First-principles data

the gas-phase ligand exchange ReF6 + BCl3 → ReClF5 + BCl2F by ωB97X-D3(BJ) => reaction entropy at 298 K and 1 bar 17.8 J/(mol K), zero-point contribution to the reaction enthalpy 3.0 kJ/mol
gas-phase abstraction Ni(Me-amd)2 + OH → Ni(CH3NC(CH3)NCH2)(Me-amd) + H2O, Me-amd: N,N'-dimethylacetamidinate by ωB97X-D3(BJ) (remark: spin-contaminated) => reaction entropy at 298 K and 1 bar 19.9 J/(mol K), zero-point contribution to the reaction enthalpy -0.7 kJ/mol